DFT results

* BaSrB12 in Fm-3m: DFT-r2SCAN bulk elastic modulus 151 GPa